Compound; System; Functional; Remark; Result
gas-phase oxidative addition of NH3 to Pt(CH2CHCH2)2 to form PtH(CH2CHCH2)2(NH2); -; r²SCAN-D4//ωB97X-D3(BJ); the same calculation in ωB97M-V missed its lab check on transition metals' reaction enthalpies; reaction enthalpy at 298 K 106.1 kJ/mol
hydroxylated monoclinic HfO2(-111), with 2.3 terminal OH and 2.3 bridging OH per nm²; "reaction O-Hf(NMe2)3* + H2O → O-Hf(NMe2)2(OH)* + HNMe2 (co-reactant's ligand exchange; following O-H* + Hf(NMe2)4 → O-Hf(NMe2)3* + HNMe2; the grafted Hf is bonded to two O of the surface), 1.31 nm² cell"; transition-state theory on RPBE//r²SCAN+rVV10; "r2SCAN+rVV10 missed its lab check on barriers; the barrier may be largely the molecule's release from another site"; "log10 of the rate of crossing the barrier in s⁻¹ (from the gas at 1 Torr, per free site, 300 °C) -3.7; log10 of the rate of crossing the barrier in s⁻¹ (from the gas at 1 Torr, per free site, 400 °C) -2.8; log10 of the rate constant of crossing the barrier in s⁻¹ (from the adsorbed state, 100 °C) -2.7; log10 of the rate constant of crossing the barrier in s⁻¹ (from the adsorbed state, 200 °C) 0.6; log10 of the rate constant of crossing the barrier in s⁻¹ (from the adsorbed state, 300 °C) 2.8; log10 of the rate constant of crossing the barrier in s⁻¹ (from the adsorbed state, 400 °C) 4.4"
w-Al0.75Sc0.25N:(Si,C) with Si substituting 4.17% of cations and C substituting 4.17% of anions; no applied stress, one SQS realization with cell contents Al34Sc12Si2C2N46, uniformly poled (one domain); hybrid DFT (HSE06); not checked against measurements; "piezoelectric constant e33 2.43 C/m²; piezoelectric constant e31 -0.73 C/m²; piezoelectric constant e15 -0.25 C/m²; piezoelectric constant e31,f of a clamped film -2.05 C/m²"
free sheet of graphene; etch step O3(g) → O (on 2 C) + O2 (near the surface, with no covalent bond to it) (O3 breaking its O-O bond), periodic surface cell, 1.30 nm² in area; RPBE//r²SCAN+rVV10; "not checked against measurements; its electronic state is in doubt"; "adsorption energy before reaction (negative if bound) -0.07 eV; reaction energy (from the separated reactants to the product) -0.12 eV"
surface reaction AlI3(ads) → AlI2(ads) + I(ads) on NiAl(110) (Al/Ni termination, Al precoverage 12.8 nm⁻²); slab area 0.94 × 10⁻¹⁴ cm² per cell; optB88-vdW//rev-vdW-DF2; "the same calculation in rev-vdW-DF2 missed its lab check on clean surfaces' barriers; the clean surface's value is doubtful"; energy of the transition state less that on the clean surface, both relative to the gas 0.43 eV
Al(CH3)3Cl* dissociation into Al(CH3)2Cl* and CH3* on Mo(111); -; harmonic transition-state theory on RPBE//rev-vdW-DF2; -; "log10 of the forward rate constant in s⁻¹ (200 °C) 12.5; log10 of the forward rate constant in s⁻¹ (300 °C) 12.6; log10 of the forward rate constant in s⁻¹ (400 °C) 12.6; log10 of the backward rate constant in s⁻¹ (300 °C, per site at unit coverages) 0.9"
originally adsorbate-free Si(100) with buckled dimer rows in p(2×2) order, with 1.7 HBr nm⁻² added by adsorption; periodic surface cell, 1.18 nm² in area; r²SCAN+rVV10; -; number of broken back bonds in the cell 0.0
the gas-phase reaction Pb(OMe)2 → PbH(OMe) + HCHO; -; transition-state theory on PBE0-D3(BJ)//ωB97M-V; "not checked against measurements; the saddle lies below the separated products"; "log10 of the high-pressure rate constant in s⁻¹ (200 °C) -0.8; log10 of the high-pressure rate constant in s⁻¹ (300 °C) 1.7; log10 of the high-pressure rate constant in s⁻¹ (400 °C) 3.4"